DFT results

r2SCAN predicts that BaGdB₁₂ (P4/mmm) has an average volume of barium atoms by Bader partitioning of 21.3 Å3, an average volume of gadolinium atoms by Bader partitioning of 17.1 Å3 and an average volume of boron atoms by Bader partitioning of 9.0 Å3. HSE06 predicts that BaCdPH (R3̄m) has a calculated min. direct gap of 1.93 eV and a calculated band gap in the presence of spin-orbit coupling of 1.38 eV. r2SCAN+rVV10 predicts that AgTe2Se3 (Immm) has an atomic volume of 24.8 Å^3/atom. r2SCAN gives Sc3RuPt2Ga3 (P-62m) a bulk resistivity times mean free path along the axis where the product is largest of 26.9 ×10⁻¹⁶ Ω m².